Task: estimate the r²SCAN result for MnAg8 (I4/mmm, #139) (remark: not the ground state).
Answer: electronic density of states near the Fermi level (within about 0.2 eV) 0.309 states/eV per atom, spin polarization near E_F -16.36 % and maximum spin magnetic moment on a single atom 4.496 Bohr magnetons

Task: estimate the WC result for TiCuAl5 (P4/mmm, #123).
Answer: electronic density of states near the Fermi level (within about 0.2 eV) 0.598 states/eV per atom